BiIn3Se6 (P21/m), (010) facet, 4.1 Å film by HSE12 => valence band maximum below the vacuum level 6.4 eV
HfMoCN (P31m) by DFT-r2SCAN => ΔHf -0.6 eV/atom
BNbO4 (F-43m), N_O defect, 1 in 16 by DFT-r2SCAN => substitution energy E_sub 5.3 eV
perovskite YFeO3, (100) facet, 5.5 Å film by DFT-PBEsol => magnetic moment 0.7 μB per atom
Hf3VTe8 (R-3m) by PBEsol+DMFT => maximum dynamically screened moment of a d shell in the paramagnetic state 1.957 Bohr magnetons, max. instantaneous d moment 2.512 Bohr magnetons, quasiparticle mass enhancement 2.701
Pt9InSn2 (P4/mmm), V_Sn⁰ defect, 24-atom cell, from the pure elements by PET-OMat-S (machine-learned potential) => formation enthalpy 2.6 eV
MnCo2PtNi4 (P-4m2) by DFT-PBEsol => density of electronic states g(E) within roughly 0.4 eV on either side of the Fermi level 1.470 states/eV per atom, spin polarisation near the Fermi level -21.08 %, maximum site-projected spin moment 2.858 Bohr magnetons
HgAl2SeTe3 (P1), S_Se defect, 1 in 5 by TM (remark: doubtful: it includes the strain energy of another functional's geometry) => substitution energy E_sub -0.3 eV